First-principles data

Compound & Space group & Case & Theory & Coherence fraction κ$_{C}$/κ$_{L}$ at 300 K (MLIP, BTE) [%] & Proportion of heat-carrying phonon scattering due to 4-phonon interactions at 300 K (Peierls-Boltzmann equation, machine-learning force field) [%] & Thermal-conductivity-weighted median phonon mean free path at 300 K from the BTE with a machine-learning interatomic potential [nm] & κ$_{ph}$(300 K) along a from Boltzmann transport with a machine-learned force field [W/(m·K)] & κ$_{L}$ along b at 300 K (BTE, MLIP) [W/(m·K)] & Lattice thermal conductivity κ$_{L}$ in the c direction at 300 K from the phonon BTE with a machine learning interatomic potential [W/(m·K)] \\
\hline
CaNiPd$_{2}$O$_{6}$ & Cmmm & temperature: 300 & Boltzmann equation in PET-MAD, on a structure that the potential relaxed and DFT didn't & 0.70 & 5.9 & 113.4 & 29.31 & 24.46 & 35.37 \\